{"formula": "triclinic intermetallic FePdNi₂Pt", "sg": "P1", "xc": "EAM (force field)", "polycrystalline transverse sound velocity [km s⁻¹]": 1.974, "Debye temperature from elastic constants [K]": 286.4}
{"formula": "rhombohedral Cs₄BeAsP", "sg": "R3m", "xc": "PBE0+SOC", "polycrystalline transverse sound velocity [km s⁻¹]": 1.325, "Debye temperature from elastic constants [K]": 126.6}
{"formula": "Cd2Pt2SiGe", "sg": "Pmc21", "xc": "PET-OMAD-S (machine-learned potential)", "remark": "doubtful: it relaxed to a cell whose proportions differ from the given one's by over 8%", "polycrystalline transverse sound velocity [km s⁻¹]": 1.594, "Debye temperature from elastic constants [K]": 208.8}
{"formula": "monoclinic RuRhCrFeP₄", "sg": "Pm", "xc": "MACE-MPA-0 (machine-learned potential)", "polycrystalline transverse sound velocity [km s⁻¹]": 3.439, "Debye temperature from elastic constants [K]": 487.7}
{"formula": "La4Y6PdPt3", "sg": "P1", "xc": "PET-OMat-S (machine-learned potential)", "polycrystalline transverse sound velocity [km s⁻¹]": 1.769, "Debye temperature from elastic constants [K]": 192.2}
{"formula": "orthorhombic scandium aluminum gallium oxide (Sc₆AlGaO₂)", "sg": "Fmmm", "xc": "DFT-r2SCAN", "polycrystalline transverse sound velocity [km s⁻¹]": 3.246, "Debye temperature from elastic constants [K]": 420.9}
{"formula": "orthorhombic intermetallic Fe₅CoPdPt₃", "sg": "Pmm2", "xc": "EAM (force field)", "polycrystalline transverse sound velocity [km s⁻¹]": 1.898, "Debye temperature from elastic constants [K]": 274.4}
{"formula": "La3YSi4", "sg": "Amm2", "xc": "DFT-r2SCAN", "polycrystalline transverse sound velocity [km s⁻¹]": 3.144, "Debye temperature from elastic constants [K]": 354.4}